First-principles data

formula & case & functional & result \\
\hline
reaction H2* → 2 H* on Ni/Si-terminated NiSi(111) precovered with 1.9 (EtCp) per nm² & surface cell area 1.54 nm² & rev-vdW-DF2 & H-H distance in the transition state (breaking bond) 0.91 Å; magnitude of the transition state's imaginary frequency (rigid slab) 163 cm-1; net Bader charge on the adsorbate in the transition state -0.24 e; zero-point correction to the forward barrier -0.02 eV \\
surface reaction H$_2$(a) → 2 H(a) on molybdenum (321) precovered with 1.8 ethylbenzene (PhEt) molecules per square nanometre & 1.67 nm² cell, PhEt: ethylbenzene & rev-vdW-DF2 & H-H distance in the transition state (breaking bond) 1.02 Å; magnitude of the transition state's imaginary frequency (rigid slab) 434 cm-1; net Bader charge on the adsorbate in the transition state -0.31 e \\